Computed values

* Be1 Sb2 Si1 [Aem2, No. 39]: mBJ hole conductivity effective mass (directional harmonic mean) 0.225 m_0
* Cs6 F2 O8 S1 Te1 [F-43m, No. 216]: r2SCAN (remark: doubtful) hole conductivity effective mass (directional harmonic mean) 4.116 m_0
* Cd3 Se2 Te2 Zn1 [R3m, No. 160]: PBEsol (remark: doubtful: the gap is so narrow that the bands may be inverted) hole conductivity effective mass (directional harmonic mean) 0.124 m_0
* TlCdSbBr6 [P312]: r2SCAN hole conductivity effective mass (directional harmonic mean) 1.719 m_0, Hill-averaged shear modulus GH 5.48 GPa, polycrystalline Young's modulus (Hill) 14.80 GPa, elastic stiffness constant C11 31.00 GPa, elastic stiffness constant C12 18.29 GPa
* Ag3 Cu1 S8 Si2 Zn2 [P1, No. 1], -1% [010] uniaxial strain: r2SCAN hole conductivity effective mass (directional harmonic mean) 0.886 m_0, strain energy 0.417 meV/atom, uniaxial normal stress (compression negative) -0.656 GPa
* Al2 As3 In1 [Cc, No. 9]: PBEsol hole conductivity effective mass (directional harmonic mean) 0.171 m_0, 50th-percentile optical transition energy 3.951 eV
* Ge1 O4 Sr2 [Fddd, No. 70], -0.8% [100] uniaxial strain: PBEsol (remark: doubtful) hole conductivity effective mass (directional harmonic mean) 1.756 m_0
* Sr2LuBiO6 [C2/m], -0.8% biaxial strain in the (010) plane: r2SCAN (remark: doubtful) hole conductivity effective mass (directional harmonic mean) 1.427 m_0